Ni$_2$ZnGe$_2$ (P-3m1) was studied in DFT (r2SCAN), where its average vacancy-set energy equals 0.21 eV. Within DFT (r2SCAN), K$_2$Pd$_2$Sb (R-3m) is found to have an average vacancy-set energy of 0.80 eV. Zr$_2$ReFe$_3$ (R-3m) was studied in DFT (r2SCAN), where its average vacancy-set energy equals 2.86 eV. Within DFT (r2SCAN), SrRh4Ge6 (I-42m) is found to have an average vacancy-set energy of 1.29 eV. Mn$_5$Ge$_3$ (P6$_3$/mcm) was studied in DFT (r2SCAN), where its average vacancy-set energy equals 1.05 eV. Ca$_2$MnIr$_3$ (R-3m) was studied in DFT (r2SCAN), where its average vacancy-set energy equals 1.65 eV. Within DFT (r2SCAN), Co$_3$Pb$_5$Si (C2/m) is found to have an average vacancy-set energy of 0.72 eV. Sc$_5$MgIn$_3$ (P6$_3$/mcm) was studied in DFT (r2SCAN), where its average vacancy-set energy equals 1.41 eV. Sc$_2$Ni$_3$Si$_4$ (Cmce) was studied in DFT (r2SCAN), where its average vacancy-set energy equals 1.53 eV. Sc$_5$Cu$_2$Sb (I4/mcm) was studied in DFT (r2SCAN), where its average vacancy-set energy equals 1.61 eV. ScHf4TaGe4 (P4/m) was studied in DFT (r2SCAN), where its average vacancy-set energy equals 2.32 eV. Within DFT (r2SCAN), YCu (Pm-3m) is found to have an average vacancy-set energy of 1.44 eV. Within DFT (r2SCAN), Ti$_3$V$_2$Ge$_3$ (P6$_3$/mcm) is found to have an average vacancy-set energy of 2.37 eV. Within r2SCAN+rVV10, ScHfSb (P4/nmm) is found to have an average vacancy-set energy of 1.87 eV. La$_2$Ni$_3$Ge$_5$ (Ibam) was studied in DFT (r2SCAN), where its average vacancy-set energy equals 1.07 eV. Within DFT (r2SCAN), HoSc$_2$Fe$_9$ (R-3m) is found to have an average vacancy-set energy of 2.19 eV.